- amorphous indium gallium zinc oxide with an atomic ratio of In:Ga:Zn = 1:1:2, H atom (neighbours Zn at 1.70 Å (which has 4 O), Ga at 1.96 Å (4 O); nearest O at 2.15 and 2.32 Å) at interstitial H (charge 0; as H on metal; nearest metals Zn at 1.7 Å, Ga at 2.0 Å, Zn at 2.3 Å, Ga at 2.5 Å and Ga at 3.4 Å): LAK on r2SCAN geometries (remark: a learned potential made the glass; the structure isn't a minimum in HSE06; this form is never the stable one in HSE06) atomic s spin population ρs in the PAW sphere 0.195 electrons
- low-density a-InGaZnO4 (ρ = 5.24 g/cm³), In atom (neighbours O at 2.13, 2.14, 2.15 and 2.33 Å; nearest metal Ga at 3.05 Å; 3.02 Å from the defect) with the most spin in its sphere at an O vacancy holding two H (charge +1; as one H on metal and a hydroxyl; the missing O was bonded to 1 In, 1 Ga and 1 Zn; nearest metals Ga at 1.7 Å, Zn at 2.0 Å, Zn at 2.9 Å, In at 3.0 Å and In at 3.6 Å): HSE06 on r2SCAN geometries (remark: a learned potential made the glass) atomic s spin population ρs in the PAW sphere 0.194 electrons, p contribution to the atom's net spin in its projector augmented-wave (PAW) sphere 0.063 electrons, local d spin magnetization in the PAW sphere 0.004 electrons
- amorphous indium gallium zinc oxide with an atomic ratio of In:Ga:Zn = 1:3:6, Zn atom (neighbours O at 1.89, 1.93, 2.01 and 2.01 Å; nearest metal Ga at 2.81 Å; 4.57 Å from the defect) at an O vacancy (charge +1; the missing O was bonded to 2 Ga and 1 Zn; nearest metals Ga at 1.7 Å, Ga at 1.8 Å, Zn at 2.6 Å, Zn at 3.2 Å and Ga at 3.3 Å): DFT-r2SCAN (remark: a learned potential made the glass; this form is never the stable one in HSE06) atomic s spin population ρs in the PAW sphere 0.002 electrons, p contribution to the atom's net spin in its projector augmented-wave (PAW) sphere 0.002 electrons, local d spin magnetization in the PAW sphere 0.002 electrons
- Ga2O3 (amorphous), O atom (neighbours Ga at 1.84 Å (which has 4 O), Ga at 1.91 Å (3 O), Ga at 1.91 Å (5 O); 2.94 Å from the defect) at an O vacancy (charge +1; the missing O was bonded to 3 Ga; nearest metals Ga at 1.7 Å, Ga at 2.3 Å, Ga at 3.1 Å, Ga at 3.3 Å and Ga at 3.6 Å): LAK on r2SCAN geometries (remark: a learned potential made the glass; this form is never the stable one in HSE06) atomic s spin population ρs in the PAW sphere 0.007 electrons, p contribution to the atom's net spin in its projector augmented-wave (PAW) sphere 0.051 electrons